An O atom (bonded to 2 Ga and 1 Zn; 3.91 Å from the defect) at an O vacancy (charge +2; the missing O was bonded to 2 Ga and 1 Zn; nearest metals Ga at 2.1 Å, Ga at 2.7 Å, Zn at 2.7 Å, Ga at 3.4 Å and Zn at 3.9 Å) in a-InGaZnO4 (cooling rate 270 K/ps) was studied in DFT (r2SCAN) (remark: such values missed their lab check; a learned potential made the glass), where its electric quadrupole coupling constant C_Q of the O-17 nucleus equals 5.26 MHz and its quadrupolar asymmetry parameter ηQ equals 0.07.